Relaxed structures from a DFT study of Ni(CH2CHCH2)Cp adsorbed on Al/Ni-terminated NiAl(110) precovered with 5.3 CH3 per nm²

They can include metastable forms and reference structures, such as a clean host or a free molecule. Learned potentials proposed many of the starting structures, and made any amorphous part.

A slab (Al32C13H25Ni33), relaxed in rev-vdW-DF2 with the first 32 atoms held:
103
Lattice="9.9787 0 0 -3.3262 9.408 0 0 0 27.5" pbc="T T F"
Ni 0 0 6
Al 2.495 0 6
Ni 4.989 0 6
Al 7.484 0 6
Al -0.832 2.352 6
Ni 1.663 2.352 6
Al 4.158 2.352 6
Ni 6.652 2.352 6
Ni -1.663 4.704 6
Al 0.832 4.704 6
Ni 3.326 4.704 6
Al 5.821 4.704 6
Al -2.495 7.056 6
Ni 0 7.056 6
Al 2.495 7.056 6
Ni 4.989 7.056 6
Al 0.832 1.176 8.037
Ni 3.326 1.176 8.037
Al 5.821 1.176 8.037
Ni 8.316 1.176 8.037
Ni 0 3.528 8.037
Al 2.495 3.528 8.037
Ni 4.989 3.528 8.037
Al 7.484 3.528 8.037
Al -0.832 5.88 8.037
Ni 1.663 5.88 8.037
Al 4.158 5.88 8.037
Ni 6.653 5.88 8.037
Ni -1.663 8.232 8.037
Al 0.832 8.232 8.037
Ni 3.326 8.232 8.037
Al 5.821 8.232 8.037
Al -0.812 2.332 10.008
Ni -1.643 4.679 10.024
Al 5.84 4.709 9.991
Al 7.48 7.036 10.037
Ni 0.007 7.064 10.018
Al 2.487 7.069 10.008
Ni 4.999 7.066 10.006
Al -0.842 9.396 10.003
Ni 6.651 9.403 10.031
Ni 5.003 0.016 10.113
Ni 6.658 2.316 10.123
Ni 1.675 2.37 10.119
Al 4.178 2.368 10.125
Al 0.85 4.699 10.115
Ni 3.309 4.68 10.116
Al 4.152 9.405 10.115
Ni 3.256 1.08 11.917
Ni -1.678 8.2 11.946
Ni 8.364 1.239 12.005
Ni -0.08 3.464 12.001
Al 7.483 3.572 12.029
Ni 5.072 3.687 11.977
Al 4.184 5.923 11.981
Ni 6.647 5.903 12.004
Ni 1.72 5.979 12.006
Ni 3.303 8.16 12.019
Al 0.851 1.109 12.113
Al -0.812 5.873 12.058
Al 0.762 8.232 12.114
Al 5.817 8.228 12.114
Al 5.802 1.177 12.341
Al 2.523 3.527 12.337
C -0.364 1.993 13.705
C 6.362 4.385 13.693
C 1.938 7.316 13.718
H -0.306 3.054 14.043
H 6.42 5.439 14.043
H 8.634 1.601 14.053
H 5.399 3.974 14.06
H 1.881 6.264 14.074
H 2.906 7.72 14.083
H 0.394 1.449 14.306
H 7.146 3.849 14.267
H 1.154 7.853 14.294
C 5.66 1.261 14.379
C 2.523 3.554 14.383
H 4.743 1.781 14.694
H -1.58 6.648 14.68
H 5.649 0.26 14.831
H 6.518 1.799 14.813
H 2.606 2.537 14.799
H 1.598 4.01 14.772
H 3.371 4.143 14.77
H -1.198 9.111 14.763
H 4.899 8.797 14.853
C -1.492 6.639 15.775
H 4.997 6.296 15.899
C 5.229 8.527 15.853
C -1.143 9.013 15.857
H -1.492 5.652 16.247
H 2.461 0.512 16.4
C 5.282 7.217 16.404
C -0.879 7.74 16.435
Ni -2.786 8.017 16.405
H 9.18 1.085 16.742
C 9.058 0.01 16.856
H -0.409 7.638 17.417
C 5.72 7.315 17.78
C 5.974 8.672 18.061
H 5.842 6.478 18.463
H 6.339 9.082 19

A slab (Al32C13H25Ni33), relaxed in rev-vdW-DF2 with the first 32 atoms held:
103
Lattice="9.9787 0 0 -3.3262 9.408 0 0 0 27.5" pbc="T T F"
Ni 0 0 6
Al 2.495 0 6
Ni 4.989 0 6
Al 7.484 0 6
Al -0.832 2.352 6
Ni 1.663 2.352 6
Al 4.158 2.352 6
Ni 6.652 2.352 6
Ni -1.663 4.704 6
Al 0.832 4.704 6
Ni 3.326 4.704 6
Al 5.821 4.704 6
Al -2.495 7.056 6
Ni 0 7.056 6
Al 2.495 7.056 6
Ni 4.989 7.056 6
Al 0.832 1.176 8.037
Ni 3.326 1.176 8.037
Al 5.821 1.176 8.037
Ni 8.316 1.176 8.037
Ni 0 3.528 8.037
Al 2.495 3.528 8.037
Ni 4.989 3.528 8.037
Al 7.484 3.528 8.037
Al -0.832 5.88 8.037
Ni 1.663 5.88 8.037
Al 4.158 5.88 8.037
Ni 6.653 5.88 8.037
Ni -1.663 8.232 8.037
Al 0.832 8.232 8.037
Ni 3.326 8.232 8.037
Al 5.821 8.232 8.037
Al -0.811 2.33 10.008
Ni -1.642 4.679 10.024
Al 5.84 4.707 9.99
Al 7.481 7.035 10.037
Ni 0.008 7.062 10.018
Al 2.488 7.067 10.008
Ni 5 7.064 10.006
Al -0.842 9.395 10.003
Ni 6.652 9.401 10.032
Ni 5.003 0.013 10.113
Ni 6.659 2.313 10.122
Ni 1.676 2.368 10.12
Al 4.179 2.366 10.124
Al 0.851 4.697 10.114
Ni 3.31 4.678 10.117
Al 4.153 9.403 10.116
Ni 3.257 1.077 11.916
Ni -1.678 8.197 11.946
Ni 8.366 1.235 12.006
Ni -0.076 3.462 12.001
Al 7.486 3.567 12.026
Ni 5.074 3.684 11.977
Al 4.185 5.921 11.981
Ni 6.649 5.899 12.002
Ni 1.721 5.976 12.007
Ni 3.303 8.157 12.019
Al 0.852 1.107 12.114
Al -0.811 5.87 12.058
Al 0.762 8.229 12.114
Al 5.818 8.224 12.116
Al 5.803 1.174 12.34
Al 2.525 3.524 12.338
C -0.364 1.988 13.71
C 6.361 4.37 13.685
C 1.932 7.311 13.719
H -0.303 3.05 14.045
H 6.423 5.423 14.038
H 8.632 1.601 14.058
H 5.398 3.96 14.053
H 1.877 6.258 14.075
H 2.899 7.715 14.085
H 0.393 1.444 14.313
H 7.144 3.832 14.26
H 1.147 7.846 14.294
C 5.657 1.253 14.379
C 2.524 3.538 14.384
H 4.737 1.769 14.693
H -1.587 6.464 14.701
H -1.305 8.934 14.734
H 5.649 0.251 14.828
H 6.512 1.794 14.816
H 2.593 2.517 14.793
H 1.605 4.003 14.776
H 3.38 4.112 14.777
H 4.882 8.869 14.87
H 4.864 6.252 15.577
C -1.528 6.481 15.798
C 5.169 8.457 15.835
C -1.264 8.865 15.83
C 5.162 7.089 16.206
H -1.503 5.505 16.29
H 2.298 0.387 16.355
C -0.967 7.617 16.444
Ni 7.097 7.826 16.372
H 9.128 0.867 17.001
C 5.652 9.197 16.97
H -0.513 7.554 17.437
C 5.572 6.992 17.591
C 5.832 8.296 18.068
H 5.657 6.068 18.158
H 6.171 8.563 19.065

A slab (Al32C13H25Ni33), relaxed in rev-vdW-DF2 with the first 32 atoms held:
103
Lattice="9.9787 0 0 -3.3262 9.408 0 0 0 27.5" pbc="T T F"
Ni 0 0 6
Al 2.495 0 6
Ni 4.989 0 6
Al 7.484 0 6
Al -0.832 2.352 6
Ni 1.663 2.352 6
Al 4.158 2.352 6
Ni 6.652 2.352 6
Ni -1.663 4.704 6
Al 0.832 4.704 6
Ni 3.326 4.704 6
Al 5.821 4.704 6
Al -2.495 7.056 6
Ni 0 7.056 6
Al 2.495 7.056 6
Ni 4.989 7.056 6
Al 0.832 1.176 8.037
Ni 3.326 1.176 8.037
Al 5.821 1.176 8.037
Ni 8.316 1.176 8.037
Ni 0 3.528 8.037
Al 2.495 3.528 8.037
Ni 4.989 3.528 8.037
Al 7.484 3.528 8.037
Al -0.832 5.88 8.037
Ni 1.663 5.88 8.037
Al 4.158 5.88 8.037
Ni 6.653 5.88 8.037
Ni -1.663 8.232 8.037
Al 0.832 8.232 8.037
Ni 3.326 8.232 8.037
Al 5.821 8.232 8.037
Ni 0.007 -0.001 10.016
Al -0.812 2.335 10.009
Ni -1.636 4.686 10.045
Al 5.853 4.7 9.993
Al -2.483 7.034 10.037
Ni 0.023 7.034 10.013
Ni 5.008 7.038 10.024
Al 2.505 7.052 10.006
Al -0.832 9.385 9.999
Ni 5.028 0.008 10.101
Ni 6.663 2.315 10.132
Ni 1.679 2.365 10.113
Al 4.186 2.356 10.121
Al 0.863 4.69 10.124
Ni 3.34 4.673 10.126
Al 4.166 9.401 10.105
Ni 3.254 1.082 11.908
Ni -1.681 8.197 11.949
Ni 8.367 1.232 12.004
Ni -0.074 3.455 12.008
Al 7.487 3.567 12.044
Ni 5.075 3.684 11.973
Al 4.164 5.929 12.033
Ni 6.651 5.904 11.999
Ni 1.691 5.998 12.015
Ni 3.28 8.18 12
Al 0.852 1.103 12.103
Al -0.789 5.877 12.1
Al 0.743 8.247 12.058
Al 5.835 8.233 12.078
Al 2.526 3.505 12.316
Al 5.8 1.158 12.351
C -0.361 1.97 13.706
C 6.354 4.349 13.71
C 3.01 6.711 13.697
H 8.638 1.571 14.052
H -0.299 3.024 14.058
H 5.381 3.946 14.061
H 6.425 5.401 14.061
H 2.037 6.306 14.059
H 3.073 7.755 14.072
H 0.4 1.416 14.296
H 7.121 3.796 14.293
H 3.782 6.153 14.266
C 5.65 1.162 14.388
C 2.535 3.448 14.361
H 4.828 1.809 14.731
H 2.51 2.406 14.72
H -1.455 6.58 14.712
H 5.439 0.147 14.762
H 3.436 3.916 14.789
H 1.659 3.977 14.77
H -0.999 9.04 14.763
H 6.581 1.505 14.872
H 5.104 8.68 15.014
C -1.296 6.574 15.799
C -0.88 8.939 15.85
C 5.478 8.471 16.014
H 5.256 6.245 16.216
H -1.292 5.589 16.275
H 2.78 0.43 16.375
C -0.613 7.66 16.412
Ni -2.511 7.987 16.496
C 5.561 7.197 16.645
H 9.477 1.078 16.745
C 9.36 0.012 16.93
H -0.085 7.547 17.363
C 6.062 7.379 17.989
C 6.338 8.749 18.167
H 6.214 6.588 18.718
H -3.227 9.216 19.057

A slab (Al32C13H25Ni33), relaxed in rev-vdW-DF2 with the first 32 atoms held:
103
Lattice="9.9787 0 0 -3.3262 9.408 0 0 0 27.5" pbc="T T F"
Ni 0 0 6
Al 2.495 0 6
Ni 4.989 0 6
Al 7.484 0 6
Al -0.832 2.352 6
Ni 1.663 2.352 6
Al 4.158 2.352 6
Ni 6.652 2.352 6
Ni -1.663 4.704 6
Al 0.832 4.704 6
Ni 3.326 4.704 6
Al 5.821 4.704 6
Al -2.495 7.056 6
Ni 0 7.056 6
Al 2.495 7.056 6
Ni 4.989 7.056 6
Al 0.832 1.176 8.037
Ni 3.326 1.176 8.037
Al 5.821 1.176 8.037
Ni 8.316 1.176 8.037
Ni 0 3.528 8.037
Al 2.495 3.528 8.037
Ni 4.989 3.528 8.037
Al 7.484 3.528 8.037
Al -0.832 5.88 8.037
Ni 1.663 5.88 8.037
Al 4.158 5.88 8.037
Ni 6.653 5.88 8.037
Ni -1.663 8.232 8.037
Al 0.832 8.232 8.037
Ni 3.326 8.232 8.037
Al 5.821 8.232 8.037
Al -0.809 2.333 10.009
Ni -1.634 4.684 10.045
Al 5.855 4.698 9.994
Al -2.481 7.032 10.037
Ni 0.025 7.031 10.013
Al 2.507 7.049 10.007
Ni 5.009 7.036 10.024
Ni -3.317 9.406 10.015
Al -0.83 9.382 9.999
Ni 5.03 0.005 10.101
Ni 6.666 2.312 10.132
Ni 1.682 2.362 10.113
Al 4.188 2.354 10.12
Al 0.866 4.687 10.123
Ni 3.342 4.67 10.127
Al 4.168 9.398 10.107
Ni 3.259 1.078 11.907
Ni -1.678 8.193 11.949
Ni 8.373 1.229 12.004
Ni -0.069 3.452 12.008
Al 7.49 3.563 12.044
Ni 5.078 3.679 11.973
Al 4.167 5.923 12.034
Ni 6.654 5.9 11.998
Ni 1.694 5.992 12.015
Ni 3.283 8.173 12
Al 0.857 1.1 12.103
Al -0.786 5.874 12.1
Al 0.747 8.242 12.057
Al 5.838 8.229 12.076
Al 2.529 3.5 12.318
Al 5.803 1.152 12.351
C -0.356 1.964 13.708
C 6.354 4.339 13.708
C 3.014 6.702 13.699
H 8.646 1.561 14.056
H -0.296 3.018 14.062
H 5.38 3.936 14.056
H 6.424 5.391 14.062
H 2.042 6.296 14.061
H 3.078 7.745 14.074
H 0.409 1.411 14.292
H 7.119 3.785 14.292
H 3.787 6.143 14.267
C 5.662 1.149 14.39
C 2.543 3.431 14.363
H 4.845 1.8 14.739
H 2.529 2.387 14.715
H -1.439 6.409 14.717
H -0.931 8.86 14.744
H 5.445 0.134 14.759
H 1.663 3.949 14.777
H 3.44 3.906 14.791
H 6.596 1.483 14.872
H 5.176 8.608 15.003
C -1.279 6.409 15.804
C -0.803 8.764 15.831
C 5.546 8.396 16.004
H 5.26 6.179 16.225
H 2.881 0.252 16.345
H -1.298 5.429 16.288
C -0.567 7.484 16.404
Ni -2.457 7.859 16.489
C 5.593 7.126 16.646
H 9.603 0.989 16.718
C 6.13 9.336 16.911
H -0.04 7.367 17.355
C 6.102 7.305 17.987
C 6.418 8.667 18.153
H 6.232 6.515 18.723
H -3.132 9.13 19.038

A slab (Al32C13H25Ni33), relaxed in rev-vdW-DF2 with the first 32 atoms held:
103
Lattice="9.9787 0 0 -3.3262 9.408 0 0 0 27.5" pbc="T T F"
Ni 0 0 6
Al 2.495 0 6
Ni 4.989 0 6
Al 7.484 0 6
Al -0.832 2.352 6
Ni 1.663 2.352 6
Al 4.158 2.352 6
Ni 6.652 2.352 6
Ni -1.663 4.704 6
Al 0.832 4.704 6
Ni 3.326 4.704 6
Al 5.821 4.704 6
Al -2.495 7.056 6
Ni 0 7.056 6
Al 2.495 7.056 6
Ni 4.989 7.056 6
Al 0.832 1.176 8.037
Ni 3.326 1.176 8.037
Al 5.821 1.176 8.037
Ni 8.316 1.176 8.037
Ni 0 3.528 8.037
Al 2.495 3.528 8.037
Ni 4.989 3.528 8.037
Al 7.484 3.528 8.037
Al -0.832 5.88 8.037
Ni 1.663 5.88 8.037
Al 4.158 5.88 8.037
Ni 6.653 5.88 8.037
Ni -1.663 8.232 8.037
Al 0.832 8.232 8.037
Ni 3.326 8.232 8.037
Al 5.821 8.232 8.037
Ni 1.678 2.356 10.009
Al 4.189 2.351 10.039
Al 0.825 4.707 10.021
Ni 3.329 4.695 10.032
Al 5.84 4.691 10.011
Ni 4.986 7.058 10.03
Al -0.812 9.406 9.992
Ni 1.686 9.403 10.014
Al 4.158 9.402 10.008
Ni 6.649 9.403 10.005
Ni -0.025 7.01 10.128
Al 7.492 7.016 10.096
Al 2.476 7.063 10.068
Al -0.821 2.357 10.151
Ni 6.71 2.379 10.156
Ni -1.656 4.69 10.31
Ni 3.305 1.149 11.942
Ni -1.616 8.36 11.914
Ni 8.24 0.977 12.017
Ni 0.155 3.638 12.022
Ni 5 3.559 11.98
Ni 6.522 5.779 12.003
Ni 1.663 5.857 11.998
Al 4.1 5.909 12.024
Al 5.913 8.183 12.043
Ni 3.337 8.267 12.019
Al 0.826 1.194 12.065
Al 5.728 1.198 12.069
Al 2.563 3.463 12.056
Al 0.862 8.249 12.113
Al 7.595 3.414 12.4
Al -0.925 5.989 12.396
C 1.445 4.312 13.692
C 5.23 5.16 13.697
C 4.719 8.963 13.701
H 1.503 5.374 14.024
H 3.743 8.541 14.039
H 8.115 0.569 14.143
H 0.482 3.915 14.079
H 5.173 4.112 14.056
H 6.194 5.567 14.071
H 5.488 8.37 14.243
H 2.232 3.778 14.266
H 4.444 5.709 14.259
C 7.661 3.134 14.422
C -0.996 6.328 14.408
H 8.622 2.687 14.723
H -2.002 6.664 14.706
H -0.297 7.132 14.694
H 4.003 2.127 14.774
H 6.861 2.45 14.75
H -2.296 9.091 14.949
H 7.542 4.075 14.979
H -0.749 5.434 14.999
H 1.499 9.198 15.171
C 4.285 1.831 15.79
H 0.897 2.248 15.796
C 1.145 0.018 15.978
C 4.756 0.504 16
C 1.116 1.385 16.421
H 4.602 2.64 16.457
Ni 3.023 0.676 16.802
H -1.668 7.555 17.083
C -1.829 8.63 17.088
C 4.85 0.095 17.359
H 1.684 8.448 17.593
C 1.353 1.422 17.835
H 5.194 0.802 18.12
C 1.645 0.092 18.236
H 1.352 2.306 18.467
H -1.42 9.177 19.24

A slab (Al32C13H25Ni33), relaxed in rev-vdW-DF2 with the first 32 atoms held:
103
Lattice="9.9787 0 0 -3.3262 9.408 0 0 0 27.5" pbc="T T F"
Ni 0 0 6
Al 2.495 0 6
Ni 4.989 0 6
Al 7.484 0 6
Al -0.832 2.352 6
Ni 1.663 2.352 6
Al 4.158 2.352 6
Ni 6.652 2.352 6
Ni -1.663 4.704 6
Al 0.832 4.704 6
Ni 3.326 4.704 6
Al 5.821 4.704 6
Al -2.495 7.056 6
Ni 0 7.056 6
Al 2.495 7.056 6
Ni 4.989 7.056 6
Al 0.832 1.176 8.037
Ni 3.326 1.176 8.037
Al 5.821 1.176 8.037
Ni 8.316 1.176 8.037
Ni 0 3.528 8.037
Al 2.495 3.528 8.037
Ni 4.989 3.528 8.037
Al 7.484 3.528 8.037
Al -0.832 5.88 8.037
Ni 1.663 5.88 8.037
Al 4.158 5.88 8.037
Ni 6.653 5.88 8.037
Ni -1.663 8.232 8.037
Al 0.832 8.232 8.037
Ni 3.326 8.232 8.037
Al 5.821 8.232 8.037
Ni 1.679 2.358 10.007
Al 4.191 2.351 10.037
Al 0.824 4.707 10.022
Ni 3.327 4.695 10.034
Al 5.839 4.689 10.012
Ni 4.986 7.055 10.031
Al -0.811 9.407 9.99
Ni 1.687 9.402 10.012
Al 4.159 9.401 10.008
Ni 6.65 9.401 10.004
Ni -0.024 7.011 10.127
Al 7.492 7.013 10.097
Al 2.476 7.062 10.068
Al -0.82 2.357 10.15
Ni 6.713 2.378 10.156
Ni -1.657 4.688 10.315
Ni 3.31 1.15 11.938
Ni -1.611 8.361 11.909
Ni 8.245 0.977 12.015
Ni 0.153 3.64 12.026
Ni 4.998 3.554 11.983
Ni 6.52 5.771 12.006
Ni 1.663 5.857 11.998
Al 4.099 5.905 12.028
Al 5.918 8.18 12.042
Ni 3.341 8.263 12.02
Al 0.828 1.193 12.058
Al 5.734 1.194 12.066
Al 2.559 3.463 12.06
Al 0.865 8.249 12.116
Al 7.595 3.411 12.408
Al -0.924 5.99 12.396
C 1.432 4.291 13.706
C 5.229 5.157 13.702
C 4.74 8.97 13.702
H 1.501 5.352 14.039
H 3.77 8.542 14.046
H 8.129 0.58 14.135
H 0.47 3.9 14.099
H 5.171 4.11 14.066
H 6.193 5.564 14.077
H 5.52 8.389 14.242
H 2.218 3.748 14.273
H 4.443 5.709 14.261
C 7.653 3.135 14.432
C -1.002 6.357 14.405
H 4.035 1.926 14.65
H 8.618 2.696 14.734
H -1.998 6.735 14.685
H -0.274 7.136 14.691
H 6.858 2.446 14.764
H 7.528 4.075 14.988
H -0.797 5.46 15.009
H -2.13 9.266 14.99
H 0.725 1.603 15.382
H 1.703 8.938 15.385
C 4.204 1.601 15.677
C 1.09 0.64 15.752
C 4.733 0.333 16.057
Ni 2.784 0.594 16.787
C 3.969 2.382 16.869
H 3.587 3.401 16.896
H -1.573 7.706 16.917
C 0.91 0.305 17.123
C 4.71 0.29 17.485
C -1.692 8.575 17.571
H 0.421 0.99 17.821
C 4.284 1.576 17.981
H 1.684 8.855 18.101
H -1.621 8.371 18.642
H 4.189 1.853 19.028

A slab (Al32C5H15Ni32), relaxed in rev-vdW-DF2 with the first 32 atoms held:
84
Lattice="9.9787 0 0 -3.3262 9.408 0 0 0 27.5" pbc="T T F"
Ni 0 0 6
Al 2.495 0 6
Ni 4.989 0 6
Al 7.484 0 6
Al -0.832 2.352 6
Ni 1.663 2.352 6
Al 4.158 2.352 6
Ni 6.652 2.352 6
Ni -1.663 4.704 6
Al 0.832 4.704 6
Ni 3.326 4.704 6
Al 5.821 4.704 6
Al -2.495 7.056 6
Ni 0 7.056 6
Al 2.495 7.056 6
Ni 4.989 7.056 6
Al 0.832 1.176 8.037
Ni 3.326 1.176 8.037
Al 5.821 1.176 8.037
Ni 8.316 1.176 8.037
Ni 0 3.528 8.037
Al 2.495 3.528 8.037
Ni 4.989 3.528 8.037
Al 7.484 3.528 8.037
Al -0.832 5.88 8.037
Ni 1.663 5.88 8.037
Al 4.158 5.88 8.037
Ni 6.653 5.88 8.037
Ni -1.663 8.232 8.037
Al 0.832 8.232 8.037
Ni 3.326 8.232 8.037
Al 5.821 8.232 8.037
Ni 0.01 0 10.017
Al -0.809 2.336 10.008
Ni -1.633 4.69 10.049
Al 5.856 4.7 9.992
Al -2.48 7.036 10.037
Ni 0.023 7.032 10.015
Al 2.505 7.047 10.006
Ni 5.008 7.037 10.021
Al -0.832 9.38 10.001
Ni 5.028 0.001 10.105
Ni 6.666 2.312 10.128
Ni 1.682 2.362 10.113
Al 4.188 2.352 10.12
Al 0.864 4.69 10.126
Ni 3.343 4.669 10.126
Al 4.167 9.399 10.104
Ni 3.256 1.077 11.905
Ni 8.376 1.231 12
Ni -0.073 3.455 12.01
Al 7.489 3.562 12.042
Ni 5.082 3.681 11.969
Al 4.171 5.921 12.029
Ni 6.659 5.906 11.996
Ni 1.695 5.991 12.018
Ni -1.682 8.193 11.959
Ni 3.281 8.169 11.995
Al 0.858 1.101 12.106
Al -0.788 5.878 12.118
Al 0.741 8.24 12.067
Al 5.835 8.233 12.071
Al 5.804 1.15 12.336
Al 2.529 3.503 12.31
C -0.358 1.962 13.705
C 6.343 4.309 13.707
C 3.058 6.715 13.702
H 8.653 1.541 14.056
H -0.315 3.015 14.062
H 5.367 3.913 14.054
H 6.422 5.358 14.062
H 2.092 6.313 14.078
H 3.134 7.763 14.06
H 0.418 1.424 14.288
H 7.102 3.745 14.288
H 3.841 6.164 14.263
C 5.65 1.132 14.373
C 2.552 3.43 14.351
H 5.417 0.117 14.731
H 4.841 1.79 14.723
H 2.574 2.386 14.703
H 1.657 3.918 14.769
H 3.432 3.935 14.779
H 6.587 1.448 14.86
